When BH3 adsorbed on Rh(111) precovered with 1.3 acac per nm² (1.57 nm² cell, acac: acetylacetonate) is calculated with rev-vdW-DF2, the closest B(ads)–Rh(surf) contact is 2.12 Å, the closest H(ads)–Rh(surf) contact is 1.81 Å and the longest B–H bond in the adsorbed species is 1.32 Å.